First-principles data

Nb₃Se₂, V_Se⁰ defect in a sheet, 45-atom cell; DFT-PBEsol; workfunction 4.0 eV
orthorhombic vanadium monoboride (VB) (Pnma), (001) face, 8.5 Å film; DFT-PBEsol; workfunction 4.4 eV
Ag₃AuBa₃, slab model of the (100) surface, about 11 Å thick (on the ordered crystal's own axes), with Cu for the outermost Ag; DFT (r2SCAN); workfunction 2.3 eV
monoclinic Ca₂Pd₆Sb (C2/m), (100) face, 19.0 Å film; hybrid DFT (HSE06); workfunction 3.8 eV
tetragonal AuBa₂La (P4mm), (110) face, 11.1 Å film; DFT-PBEsol; workfunction 2.5 eV
Sc2PTe2, Cl substituting for Te in a sheet, 12.5% Cl; hybrid DFT (HSE06); workfunction 5.8 eV
tetragonal AuRu₂Y₃ (P4/mmm), (110) face, 4.8 Å film; DFT (r2SCAN); workfunction 2.9 eV
ScTi3In3 (P63/m), (0001) surface, 7.0 Å film; DFT (r2SCAN); workfunction 4.3 eV
rhombohedral iridium (Ir) (R3̄m), (101̄1) face, 11.7 Å film; DFT (r2SCAN); workfunction 5.5 eV [measured: Ir (fcc, Fm-3m): work function = 5.27 eV (298 K)]
trigonal Pt₂RhRu₃ (P3m1), (112̄0) face, 4.1 Å film; hybrid DFT (HSE06); workfunction 4.7 eV
monoclinic Au₈InSn₂ (C2/m), (001) face, 19.3 Å film; vdW-DF (remark: doubtful: the cells may differ in a second way, such as a distortion that only some of them made, so their differences needn't come from the stated change); workfunction 4.5 eV
tetragonal NiSn₄ (P4/nbm), (100) face, 9.4 Å film; hybrid DFT (HSE06); workfunction 4.4 eV
rhombohedral CuPd₂Sn₄ (R3̄m), (101̄1) face, 11.0 Å film; HSEsol; workfunction 4.5 eV
Mo2IrCo (P4/mmm), (110) surface, 3.8 Å film; HISS; workfunction 4.3 eV
Zr2RuPd (P4/mmm), (110) surface, 4.6 Å film; v2-sregTM; workfunction 3.8 eV
orthorhombic MgRu₆V₅ (Immm), (001) face, 12.6 Å film; DFT (r2SCAN); workfunction 4.9 eV